Calculated properties

PBE run on ordered SnS₀.₂Te₀.₈ in I4/mmm, +1.5% strain along the [001] axis, no transverse cell relaxation finished: average nearest-neighbor distance ⟨d_NN⟩ = 3.082 Å, distance from tellurium to the closest atom in its first coordination shell = 3.161 Å, longest center-to-vertex distance in the Te coordination polyhedron = 3.443 Å
PBEsol run on rock-salt YSb, with the lattice vectors of YBi finished: average nearest-neighbor distance ⟨d_NN⟩ = 3.118 Å, mean Sb-site bond distance (CN = 6) = 3.118 Å
PBE run on HfVSe2Te2, sheet finished: average nearest-neighbor distance ⟨d_NN⟩ = 2.639 Å, thickness d from the bottommost to the topmost atom = 3.412 Å, lattice constant a = 3.695 Å, cell length b = 6.400 Å, mean V-site bond distance (CN = 6) = 2.664 Å
rVV10 run on ZnIn₂P₂I₂ in R3m, with the lattice vectors of ZnIn₂P₂Br₂ finished: average nearest-neighbor distance ⟨d_NN⟩ = 2.638 Å, avg. 1NN shell distance (I site) = 3.070 Å
r2SCAN run on ordered CdSe₀.₂₅Te₀.₇₅ in P3m1, biaxially strained by +2% in the (0001) plane, cell otherwise fixed finished: average nearest-neighbor distance ⟨d_NN⟩ = 2.804 Å, distance from selenium to the closest atom in its first coordination shell = 2.686 Å, longest center-to-vertex distance in the Se coordination polyhedron = 2.781 Å
PBE run on TlSrLaWO₆ in F-43m, with the lattice vectors of KSrLaWO₆ finished: average nearest-neighbor distance ⟨d_NN⟩ = 2.203 Å, mean Tl-site bond distance (CN = 12) = 3.050 Å
r2SCAN run on LaTaO₄ in P-4m2, with the lattice vectors of LuTaO₄ finished: average nearest-neighbor distance ⟨d_NN⟩ = 2.146 Å, mean La-site bond distance (CN = 4) = 2.335 Å
PBE run on ordered Sn₀.₀₆₂₅Ge₀.₀₆₂₅Si₀.₈₇₅ in P-42m, biaxially strained by +1.6% in the (001) plane, cell otherwise fixed finished: average nearest-neighbor distance ⟨d_NN⟩ = 2.417 Å, distance from silicon to the closest atom in its first coordination shell = 2.396 Å, longest center-to-vertex distance in the Si coordination polyhedron = 2.573 Å
PBE run on Ta₃Se₂S₄, freestanding sheet finished: average nearest-neighbor distance ⟨d_NN⟩ = 2.507 Å, thickness d from the bottommost to the topmost atom = 3.484 Å, lattice constant a = 5.855 Å, mean Ta-site bond distance (CN = 6) = 2.525 Å
PBE+D3(BJ) run on AuO2 in Cmcm, +1.6% uniaxial strain along [100], other dimensions held finished: average nearest-neighbor distance ⟨d_NN⟩ = 1.994 Å, distance from oxygen to the closest atom in its first coordination shell = 1.993 Å, longest center-to-vertex distance in the O coordination polyhedron = 1.996 Å
r2SCAN run on AuCu2Sn in Pmmn, +1.12% shear strain between [001] and [010] finished: average nearest-neighbor distance ⟨d_NN⟩ = 2.695 Å, distance from tin to the closest atom in its first coordination shell = 2.754 Å, longest center-to-vertex distance in the Sn coordination polyhedron = 2.975 Å
PBEsol run on In₂AlAsSb₂ in F222, biaxially strained by +3% in the (001) plane, cell otherwise fixed finished: average nearest-neighbor distance ⟨d_NN⟩ = 2.852 Å, distance from aluminum to the closest atom in its first coordination shell = 2.842 Å, longest center-to-vertex distance in the Al coordination polyhedron = 3.171 Å